Calculated properties

Crystal, Case, Functional, Remark, Result
SiH2(OH)–SbH2 cluster model of Sb-doped silicon with its Si–Sb bond cleaved by NH2O⁻ in aqueous solution, "3 further explicit waters, etchant at 1 mol/L, associative path", PBE0-D3(BJ)/SMD//B3LYP-D4, this method missed its lab check; the change with temperature is unreliable, "log10 of the Eyring rate per bond in s⁻¹ (80 °C, 1 mol/L of etchant) 7.1"
Ge–N bond-breaking step in wet etching of surface-oxidized germanium nitride by aqueous HF with H3O⁺ (GeF3-NH2 cluster), "3 further explicit waters, etchant at 1 mol/L, its parts already together, associative path", LC-ωPBE-D3(BJ)/SMD//B3LYP-D4, this method missed its lab check; the change with temperature is unreliable, "log10 of the Eyring rate per bond in s⁻¹ (80 °C, 1 mol/L of preassociated etchant) -2.2"
Si-O bond breaking by H3PO4(aq) in SiGe modeled as a Si(GeH3)3-OH cluster, "3 further explicit waters, etchant at 1 mol/L, direct path with no adduct", r²SCAN-D4/SMD//B3LYP-D4, this method missed its lab check; the change with temperature is unreliable, "log10 of the Eyring rate per bond in s⁻¹ (80 °C, 1 mol/L of etchant) 0.8; log10 of the Eyring rate per bond in s⁻¹ (160 °C, 1 mol/L of etchant) 1.0"
"cleavage of the Si-C bond in Si(OH)3-C6H5 by aqueous HF, a cluster model for as-deposited and plasma-treated low-k dielectrics", "3 further explicit waters, etchant at 1 mol/L, direct path with no adduct", PBE0-D3(BJ)/SMD//B3LYP-D4, this method missed its lab check; the change with temperature is unreliable, "log10 of the Eyring rate per bond in s⁻¹ (80 °C, 1 mol/L of etchant) -7.1"
cleavage of the Si–H bond in the Si(SiH3)3–H cluster model of silicon by F⁻ in aqueous solution, "no further explicit waters, etchant at 1 mol/L, associative path", DLPNO-CCSD(T)/CBS//B3LYP-D4 plus ωB97M-V/SMD solvation, "this method missed its lab check; the change with temperature is unreliable; rough, as its top isn't a saddle; with so few waters the barrier may be far off", "log10 of the Eyring rate per bond in s⁻¹ (80 °C, 1 mol/L of etchant) -0.8"
aqueous cleavage of the Si-N bond of Si(OSi(OH)3)(OH)2-NHSiH3 (a cluster model of nitride with silica on it) by OH⁻ with N(CH3)4⁺, "3 further explicit waters, etchant at 1 mol/L, its parts already together, associative path", PBE0-D3(BJ)/SMD//B3LYP-D4, this method missed its lab check; the change with temperature is unreliable; ωB97M-V's Si-N barriers are far below those from measured etch rates, "log10 of the Eyring rate per bond in s⁻¹ (80 °C, 1 mol/L of preassociated etchant) 5.1"
reaction of Si(CH3)(OH)2–NHSiH3 (model compound for SiCN) with H3PO4 and the H3O⁺ ion that cleaves the Si–N linkage in water, "3 further explicit waters, etchant at 1 mol/L, its parts already together, associative path", PBE0-D3(BJ)/SMD//B3LYP-D4, this method missed its lab check; the change with temperature is unreliable; ωB97M-V's Si-N barriers are far below those from measured etch rates, "log10 of the Eyring rate per bond in s⁻¹ (80 °C, 1 mol/L of preassociated etchant) 5.3; log10 of the Eyring rate per bond in s⁻¹ (160 °C, 1 mol/L of preassociated etchant) 4.5"
Si–Si bond breaking by HF attack on Si(SiH3)(OH)2-SiH3 in water (cluster model for Si), "1 further explicit water, etchant at 1 mol/L, associative path", PBE0-D3(BJ)/SMD//B3LYP-D4, this method missed its lab check; the change with temperature is unreliable, "log10 of the Eyring rate per bond in s⁻¹ (80 °C, 1 mol/L of etchant) -2.2"
water-induced Si–C bond rupture in a low-κ organosilicate modeled as a SiF3-CH3 cluster in aqueous solution, "6 further explicit waters, in pure water, associative path", PBE0-D3(BJ)/SMD//B3LYP-D4, this method missed its lab check; the change with temperature is unreliable, "log10 of the Eyring rate per bond in s⁻¹ (80 °C, in pure water) -9.1; log10 of the Eyring rate per bond in s⁻¹ (160 °C, in pure water) -6.8"
cleavage of the Ta–O bond by the oxygen atom of NH2OH in a TaO(OH)2-OTaO(OH)2 cluster representing Ta2O5 in water, "3 further explicit waters, etchant at 1 mol/L, a path on which the metal first binds the new group", ωB97M-V/C-PCM//B3LYP-D4, "this method missed its lab check; the change with temperature is unreliable; the metal has fewer neighbors than in many solids, so may react far more easily than its film; the metal may hold too few waters; ωB97M-V's barriers on metals are below measured ones; forms with a further bridge, which can be much lower, were left out", "log10 of the Eyring rate per bond in s⁻¹ (80 °C, 1 mol/L of etchant) 1.3"
oxidation of the Si-Si bond in the silicon cluster model Si(SiH3)(OH)2-SiH3 by H2O2 in aqueous solution, "1 further explicit water, etchant at 1 mol/L, multistep oxidation", DLPNO-CCSD(T)/CBS//B3LYP-D4 plus ωB97M-V/SMD solvation, this method missed its lab check; the change with temperature is unreliable, "log10 of the Eyring rate per bond in s⁻¹ (80 °C, 1 mol/L of etchant) -5.8"
aqueous oxidation of the Si-Si bond of Si(OH)3-Si(OH)3 (a cluster model of silicon) by peracetic acid, "3 further explicit waters, etchant at 1 mol/L, multistep oxidation", LC-ωPBE-D3(BJ)/SMD//B3LYP-D4, this method missed its lab check; the change with temperature is unreliable, "log10 of the Eyring rate per bond in s⁻¹ (80 °C, 1 mol/L of etchant) -3.4"
"aqueous H2O2/F⁻ oxidation of the Si-H bond, with Si(SiH3)2(OH)-H as a cluster model of silicon", "3 further explicit waters, etchant at 1 mol/L, its parts already together, multistep oxidation", r²SCAN-D4/SMD//B3LYP-D4, this method missed its lab check; the change with temperature is unreliable, "log10 of the Eyring rate per bond in s⁻¹ (80 °C, 1 mol/L of preassociated etchant) 4.3"
Zr–O bond cleavage by HF in the zirconium silicate cluster model ZrF3-OSi(OH)3 in aqueous solution, "3 further explicit waters, etchant at 1 mol/L, a path on which the metal first binds the new group", LC-ωPBE-D3(BJ)/SMD//B3LYP-D4, "this method missed its lab check; the change with temperature is unreliable; the metal has fewer neighbors than in many solids, so may react far more easily than its film; the metal may hold too few waters; ωB97M-V's barriers on metals are below measured ones; forms with a further bridge, which can be much lower, were left out", "log10 of the Eyring rate per bond in s⁻¹ (80 °C, 1 mol/L of etchant) 7.9"
the aqueous cleavage of the Sn-N bond of SnF3-NHSn(OH)3 (a cluster model of the oxidised surface of a nitride of Sn) by HCl, "3 further explicit waters, etchant at 1 mol/L, its parts already together, a path on which the metal first binds the new group", PBE0-D3(BJ)/SMD//B3LYP-D4, "this method missed its lab check; the change with temperature is unreliable; rough, as its top isn't a saddle; the metal has fewer neighbors than in many solids, so may react far more easily than its film; the metal may hold too few waters; ωB97M-V's barriers on metals are below measured ones; forms with a further bridge, which can be much lower, were left out", "log10 of the Eyring rate per bond in s⁻¹ (80 °C, 1 mol/L of preassociated etchant) -0.5"
hydrolytic cleavage of the hafnium–oxygen bond of the HfO2 model compound Hf(OH)F2-OHf(OH)3 by H3O⁺ in aqueous acid, "3 further explicit waters, etchant at 1 mol/L, hydrolysis", LC-ωPBE-D3(BJ)/SMD//B3LYP-D4, "this method missed its lab check; the change with temperature is unreliable; the metal has fewer neighbors than in many solids, so may react far more easily than its film; the metal may hold too few waters; ωB97M-V's barriers on metals are below measured ones; forms with a further bridge, which can be much lower, were left out", "log10 of the Eyring rate per bond in s⁻¹ (80 °C, 1 mol/L of etchant) 2.5; log10 of the Eyring rate per bond in s⁻¹ (160 °C, 1 mol/L of etchant) 4.4"
the aqueous oxidation of the Ga-P bond of Ga(OH)2(H2O)-PH2 (a cluster model of GaP) by H2O2 with H3O⁺, "3 further explicit waters, etchant at 1 mol/L, its parts already together, multistep oxidation", ωB97M-V/SMD//B3LYP-D4, "this method missed its lab check; the change with temperature is unreliable; probably too high, as this functional overestimates saddles with a long O-O bond; the metal has fewer neighbors than in many solids, so may react far more easily than its film; the metal may hold too few waters; ωB97M-V's barriers on metals are below measured ones", "log10 of the Eyring rate per bond in s⁻¹ (80 °C, 1 mol/L of preassociated etchant) -1.9"
the aqueous oxidation of the Si-Si bond of SiH2-SiH2 in the ring SiH2(SiH2)5 (a cluster model of amorphous silicon) by peracetic acid, "3 further explicit waters, etchant at 1 mol/L, one-step oxidation", LC-ωPBE-D3(BJ)/SMD//B3LYP-D4, this method missed its lab check; the change with temperature is unreliable, "log10 of the Eyring rate per bond in s⁻¹ (80 °C, 1 mol/L of etchant) -9.1"
the aqueous cleavage of the Al-N bond of Al(NH2)2(NH3)-NHAl(NH2)2(NH3) (a cluster model of AlN) by HF, "3 further explicit waters, etchant at 1 mol/L, a path on which the metal first binds the new group", r²SCAN-D4/SMD//B3LYP-D4, "this method missed its lab check; the change with temperature is unreliable; the metal has fewer neighbors than in many solids, so may react far more easily than its film; the metal may hold too few waters; ωB97M-V's barriers on metals are below measured ones; forms with a further bridge, which can be much lower, were left out", "log10 of the Eyring rate per bond in s⁻¹ (80 °C, 1 mol/L of etchant) 5.9"
aqueous oxidation of the Ge-Ge bond of GeH3-GeH3 (a cluster model of germanium) by H2O2, "3 further explicit waters, etchant at 1 mol/L, one-step oxidation", LC-ωPBE-D3(BJ)/SMD//B3LYP-D4, this method missed its lab check; ωB97M-V's barriers for Ge and SiGe are far above those from measured etch rates, "log10 of the Eyring rate per bond in s⁻¹ (25 °C, 1 mol/L of etchant) -21.5"
the aqueous oxidation of the Si-P bond of SiH2(OH)-PH2 (a cluster model of phosphorus-doped silicon) by H2O2 with NH3, "3 further explicit waters, etchant at 1 mol/L, its parts already together, multistep oxidation", DLPNO-CCSD(T)/CBS//B3LYP-D4 plus ωB97M-V/SMD solvation, this method missed its lab check; the change with temperature is unreliable, "log10 of the Eyring rate per bond in s⁻¹ (80 °C, 1 mol/L of preassociated etchant) 3.0"
aqueous-phase H2O2/HCl oxidation of the Si–Si bond in a SiF3-SiH3 cluster representing silicon, "3 further explicit waters, etchant at 1 mol/L, its parts already together, multistep oxidation", LC-ωPBE-D3(BJ)/SMD//B3LYP-D4, this method missed its lab check; the change with temperature is unreliable, "log10 of the Eyring rate per bond in s⁻¹ (80 °C, 1 mol/L of preassociated etchant) 0.1"
aqueous oxidation of the Si-B bond of SiH2(OH)-BH3⁻ (a cluster model of boron-doped silicon) by H2O2 with HCl, "3 further explicit waters, etchant at 1 mol/L, its parts already together, one-step oxidation", LC-ωPBE-D3(BJ)/SMD//B3LYP-D4, this method missed its lab check; the change with temperature is unreliable; another of the molecules may react from a side branch more easily; a lower path may exist, "log10 of the Eyring rate per bond in s⁻¹ (80 °C, 1 mol/L of preassociated etchant) -8.0"
"aqueous cleavage of the Si-Si bond of Si(OH)-Si at a corner of a ten-atom cage cut from silicon and capped with H, as on a (111) face (a cluster model of silicon) by F⁻ with NH4⁺", "3 further explicit waters, etchant at 1 mol/L, its parts already together, associative path", LC-ωPBE-D3(BJ)/SMD//B3LYP-D4, this method missed its lab check; the change with temperature is unreliable, "log10 of the Eyring rate per bond in s⁻¹ (80 °C, 1 mol/L of preassociated etchant) -1.9"
reaction of SiH2(OH)–GeH3 (model compound for SiGe) with HF and the H3O⁺ ion that cleaves the Si–Ge linkage in water, "3 further explicit waters, etchant at 1 mol/L, its parts already together, associative path", PBE0-D3(BJ)/SMD//B3LYP-D4, this method missed its lab check; the change with temperature is unreliable; ωB97M-V's barriers for Ge and SiGe are far above those from measured etch rates, "log10 of the Eyring rate per bond in s⁻¹ (80 °C, 1 mol/L of preassociated etchant) -1.7"
Ti–O bond cleavage in the titanium silicate cluster model TiF3–OSi(OH)3 by aqueous H2O2 with the reagent's O–O bond left intact, "3 further explicit waters, etchant at 1 mol/L, a path on which the metal first binds the new group", r²SCAN-D4/SMD//B3LYP-D4, "this method missed its lab check; the change with temperature is unreliable; the metal has fewer neighbors than in many solids, so may react far more easily than its film; the metal may hold too few waters; ωB97M-V's barriers on metals are below measured ones; forms with a further bridge, which can be much lower, were left out", "log10 of the Eyring rate per bond in s⁻¹ (80 °C, 1 mol/L of etchant) 8.6"
aqueous Si–N hydrolysis of the SiF3-NHSiH3 cluster model of SiN_x with water as the attacking species, "4 further explicit waters, in pure water, associative path", PBE0-D3(BJ)/SMD//B3LYP-D4, "this method missed its lab check; the change with temperature is unreliable; rough, as its top isn't a saddle; ωB97M-V's Si-N barriers are far below those from measured etch rates", "log10 of the Eyring rate per bond in s⁻¹ (80 °C, in pure water) 7.4; log10 of the Eyring rate per bond in s⁻¹ (160 °C, in pure water) 6.9"
the aqueous cleavage of the In-N bond of In(OH)2(H2O)-NH2 (a cluster model of InN) by HBr, "3 further explicit waters, etchant at 1 mol/L, its parts already together, a path on which the metal first binds the new group", ωB97M-V/C-PCM//B3LYP-D4, "this method missed its lab check; the change with temperature is unreliable; the metal has fewer neighbors than in many solids, so may react far more easily than its film; the metal may hold too few waters; ωB97M-V's barriers on metals are below measured ones", "log10 of the Eyring rate per bond in s⁻¹ (80 °C, 1 mol/L of preassociated etchant) 5.4"
aqueous Si–N bond cleavage in Si(NHSiH3)2(NH2)-NHSiH3 (Si3N4 cluster model) by H2O with the assistance of NH3, "3 further explicit waters, etchant at 1 mol/L, associative path", LC-ωPBE-D3(BJ)/SMD//B3LYP-D4, this method missed its lab check; the change with temperature is unreliable; ωB97M-V's Si-N barriers are far below those from measured etch rates, "log10 of the Eyring rate per bond in s⁻¹ (80 °C, 1 mol/L of etchant) 1.6"
Ge-O bond scission by aqueous HF2⁻ in GeF3-OSi(OH)3 (a model cluster for Ge silicate), "3 further explicit waters, etchant at 1 mol/L, associative path", ωB97M-V/C-PCM//B3LYP-D4, this method missed its lab check; the change with temperature is unreliable, "log10 of the Eyring rate per bond in s⁻¹ (80 °C, 1 mol/L of etchant) 7.9"
reaction of the HF2⁻ anion with Al(OH)2(H2O)–NHAl(OH)2(H2O) (model compound for AlN) that cleaves the Al–N linkage in water, "3 further explicit waters, etchant at 1 mol/L, a path on which the metal first binds the new group", ωB97M-V/C-PCM//B3LYP-D4, "this method missed its lab check; the change with temperature is unreliable; the metal has fewer neighbors than in many solids, so may react far more easily than its film; the metal may hold too few waters; ωB97M-V's barriers on metals are below measured ones; forms with a further bridge, which can be much lower, were left out", "log10 of the Eyring rate per bond in s⁻¹ (80 °C, 1 mol/L of etchant) 8.0"
Si–H bond cleavage in the silicon cluster model Si(SiH3)3-H by HF2⁻ in aqueous solution, "no further explicit waters, etchant at 1 mol/L, associative path", DLPNO-CCSD(T)/CBS//B3LYP-D4 plus ωB97M-V/SMD solvation, this method missed its lab check; the change with temperature is unreliable; with so few waters the barrier may be far off, "log10 of the Eyring rate per bond in s⁻¹ (80 °C, 1 mol/L of etchant) -1.1"